HgCaI2(11-20) slab in R-3m, 6.6 Å film | HSE06 hybrid DFT | computed smallest direct gap: 4.075 eV
NiCu2O3 in Pmmn | HSE06 hybrid DFT (remark: not the ground state; doubtful: it includes the strain energy of another functional's geometry) | formation energy: -0.90 eV per atom
CuPbAsS3 in Pmn21, neutral As-on-S antisite (site 4 of 4), 24-atom cell, from the pure elements | SCAN+rVV10 (remark: doubtful: it includes the strain energy of another functional's geometry) | formation energy: 1.60 eV
ordered KHf0.5Zr0.5O3 in Cm | GGA-PBEsol (remark: doubtful: two programs disagree under PBEsol) | hole mass (harmonic mean over directions): 2.879 m_e